At the TM level, the (010) B4NP2As surface [Cm] (7.6 Å thick film) shows an ionization potential of 5.50 eV.
According to MS0, a two-dimensional crystal of Pt3TeS4Se (remark: doubtful) has an ionization potential of 5.64 eV.
At the DFT-r2SCAN level, the (001) surface of RbSb2Se4 [P-1] (9.3 Å film) shows an ionization potential of 5.25 eV.
At the DFT-PBEsol level, the (11-20) surface of B5SbAs4 [R3m] (6.9 Å film) shows an ionization potential of 5.12 eV.
According to DFT-PBEsol, the (010) surface of Pb4O2SBr2 [C2/m] (4.1 Å film) has an ionization potential of 5.06 eV.
At the r2SCAN+rVV10 level, the (010) MnSbSe2Br surface [Pnma] (7.9 Å thick film) (remark: not the ground state) shows an ionization potential of 5.58 eV.
At the r2SCAN+rVV10 level, a neutral Se vacancy (next to 2 Sb and 1 Sc) in a sheet of ScSbSe2Te (30-atom cell) (remark: doubtful) shows an ionization potential of 4.50 eV.
At the HSE06@PBE level, the (110) cubic boron arsenide surface (11.8 Å thick film) shows an ionization potential of 5.48 eV.
At the DFT-r2SCAN level, the (11-20) AlYCO surface [P63mc] (3.4 Å thick film) shows an ionization potential of 3.60 eV.
According to DFT-PBEsol, a (10-10) slab of Cd2MgS3 (roughly 10 Å in thickness, corresponding to a {211} face of the cubic parent) has an ionization potential of 5.15 eV.
According to DFT-HSE06, the (100) NbTbBa2O6 surface [I4/m] (5.9 Å thick film) has an ionization potential of 4.86 eV.
At the BLYP level, a neutral vacancy on the Bi sublattice (V_Bi) (5-fold site) in a sheet of bismuth telluride (Bi2Te3) (30-atom supercell) shows an ionization potential of 4.16 eV.
According to HISS, a (100) slab of Na3H2I (approximately 9 Å thick, indexed in the unit cell of the ordered structure) has an ionization potential of 5.71 eV.
According to DFT-r2SCAN, the (11-20) SnGeSeTe surface [R3m] (4.2 Å thick film) has an ionization potential of 4.94 eV.
At the DFT-r2SCAN level, the (100) surface of LiO3 [Imm2] (5.4 Å film) shows an ionization potential of 5.88 eV.
According to MS-PBEl, the (11-20) HgBeS2 surface [R3m] (3.7 Å thick film) has an ionization potential of 6.32 eV.